| Formula | Space group | Method | Density [g/cm³] | Mean distance to the nearest neighbour [Å] | Lattice constant a [Å] | Lattice constant b [Å] | Lattice constant c [Å] | Β of the conventional cell [°] |
|---|---|---|---|---|---|---|---|---|
| Al1 As1 In3 N2 P1 | Pm, no. 6 | DFT-r2SCAN | 5.467 | 2.204 | 5.372 | 3.694 | 7.736 | 90.20 |